Computed values

formula  space group  system  functional  result
CuZn2Sb2O8  C2/m  -  DFT (r2SCAN)  energy of formation -1.39 eV/atom
Cu(BF4)F  P21/c  -  HSE06, on the structure from r2SCAN, of the electrons alone, at long wavelengths  refractive index 1.395; birefringence 0.050
GaSbS4  I-4  -  r2SCAN+rVV10  bulk modulus 21 GPa
NaGaBiSb3  Pnma  temperature: 600, bands: hse06, carriers: electrons, doping: 19  strained cells' stresses (r2SCAN+rVV10)  longitudinal modulus, as AMSET was given it 47 GPa